N dangling bond backed by two Si in which O replaces the N, close to the interface of Si3N4 and the polar faces of Al0.25Ga0.75N, depth 1.8 Å in a-Si3N4 from interface 2 with the N face (000-1) of Al0.25Ga0.75N by HISS (remark: one site in one model; a metastable level in HSE06; a nearby site is lower; a lower state of another sort isn't counted; the defect moves or rebonds away from this site; the same calculation in HSE06 missed its lab check) → ε(-1/-2) − E_VBM, Al0.25Ga0.75N 2.83 eV
N vacancy close to the Al0.25Ga0.75N(0001)/Al2O3 interface, Al0.25Ga0.75N (000-1) N-face against Al2O3, interface 2, 3.5 Å into Al0.25Ga0.75N, site bonded to 4 Ga by TASK (remark: one site in one model; a metastable level in HSE06; the same calculation in HSE06 missed its lab check) → ε(+2/+1) − E_VBM, Al0.25Ga0.75N 0.31 eV, ε(+1/0) − E_VBM, Al0.25Ga0.75N 2.92 eV, ε(0/-1) − E_VBM, Al0.25Ga0.75N 2.89 eV
Al_Si near the SiO2/Al0.25Ga0.75N polar-face interfaces, a-SiO2, 1.7 Å from interface 1 on metal-polar Al0.25Ga0.75N(0001), site with 4 O neighbours by r2SCAN (remark: one site in one model; one charge is only metastable; involves a charge at which the stack's own anions bond to each other; the same calculation in HSE06 missed its lab check) → ε(+1/0) − E_VBM, Al0.25Ga0.75N -0.14 eV